Within HSE06, a (001)-oriented chalcopyrite cadmium silicon arsenide surface (half a layer of As termination above CdSi, from the bulk band edges) is found to have an E_vac − E_CBM of 4.09 eV. When CdSiAs2 (chalcopyrite, I-42d) is measured, the electron affinity is 3.85 eV.
Within r²SCAN with HSE06 band edges, a magnesium-for-terbium substitution (Mg_Tb) in Tb3WO6(BO3) (P6_3) (remark: further charges may be stable; 4f levels left out) is found to have an ε(0/+) − Ev of 1.04 eV, a donor ionization energy (0/+) of 3.82 eV, an acceptor ionization energy (−/0) of 1.22 eV and an Ec − ε(−/0) of 3.64 eV.
a (100)-oriented CaSnP surface (P4/nmm) (CaSnP termination above CaSnP) was studied in r²SCAN+rVV10, where its specific surface energy equals 0.97 J/m2.
Within r²SCAN+rVV10 with HSE06 band edges, interstitial Cs in CsAsSe2 (Pbca) (remark: further charges may be stable) is found to have a number of singly occupied orbitals in the +1 charge state of 0.00 and a number of singly occupied orbitals in the 0 charge state of 1.